First-principles data

1. low quartz (silica), (C_Si + C_O) complex, charge 0, C1 symmetry, local vibrational mode: the 3rd highest of 3, in a phonon gap: PBEsol at r2SCAN's lattice (remark: its lab check passed, but had no case like this) harmonic wavenumber 918 cm^-1
2. corundum (alumina), (V_O + N_O) complex, charge -1, C1 symmetry, local vibrational mode: the only one: HSE06 at r2SCAN's lattice (remark: its lab check passed, but had no case like this) harmonic wavenumber 929 cm^-1
3. hydroxylated (001) face of monoclinic-phase HfO2 with bridge-bonded OH at an areal density of 7.6 nm⁻², band of the Hf-Cl stretch of Cl bonded to two Hf (mixed with the skeletal bend at Hf bonded to Cl and six O; one mode per cell) at the reacting site after the step O-H* + HfCl4 → O-HfCl3* + HCl, simulation cell of 1.1 nm²: rev-vdW-DF2 (remark: such values missed their lab check in r2SCAN+rVV10; the product may have lower forms; less sure, as it couples to atoms that were held) harmonic wavenumber 314 cm^-1
4. β-silicon nitride (P63/m, hexagonal), point defect H_i, charge +1, C3 symmetry, local vibrational mode: the 2nd highest of 3, a bend or wag of H across its bond to N, 2-fold degenerate: r2SCAN harmonic wavenumber 1384 cm^-1, wavenumber ν̃ in the harmonic approximation from the smaller displacement set of the XC functional comparison 1386 cm^-1
5. Si(100)-(2×1):H with one H bonded to each Si of every dimer, band of the Si-H stretch of SiH bonded to three Si (one mode per cell) at the reacting site after the step Si-H* + SiMe3Cl → Si-SiMe3* + HCl, simulation cell of 1.2 nm²: r2SCAN+rVV10 (remark: the product may have lower forms) harmonic wavenumber 2180 cm^-1, anharmonic wavenumber estimated from a Morse potential 2102 cm^-1, harmonic frequency with H replaced by D 1567 cm^-1
6. 4H-silicon carbide, (O_i + C_i) complex, 4H polytype, charge 0, C1 symmetry, local vibrational mode: the highest of 6: PBEsol at r2SCAN's lattice harmonic wavenumber 1244 cm^-1
7. clean AlN(10-10), band of the N-N stretch of NH bonded to Al and N (mixed with the skeletal bend at Al bonded to four N; one mode per cell) at the reacting site after the step N2H4(g) → N2H3* + H* (at two bonded surface atoms (bare Al and bare N)), simulation cell of 1.2 nm²: rev-vdW-DF2 (remark: the product may have lower forms) harmonic wavenumber 908 cm^-1
8. gaseous Ir(CO)⁻, singlet, anion of: carbonyliridium: ωB97X-D3(BJ) harmonic frequency 1 of 4 (lowest to highest) 465 cm^-1, harmonic frequency 2 of 4 (lowest to highest) 466 cm^-1, harmonic frequency 3 of 4 (lowest to highest) 677 cm^-1, harmonic frequency 4 of 4 (lowest to highest) 1914 cm^-1
9. otherwise hydrogen-terminated Ge(110) surface, band of the rock of SiH3 bonded to Ge (2 modes per cell) at the reacting site after the step SiH4(g) → SiH3* + H* (at two bonded surface atoms (bare Ge and bare Ge)), simulation cell of 1.4 nm²: r2SCAN+rVV10 (remark: the product may have lower forms) intensity-weighted harmonic frequency ΣI_iω_i/ΣI_i 504 cm^-1, harmonic frequency with H replaced by D 375 cm^-1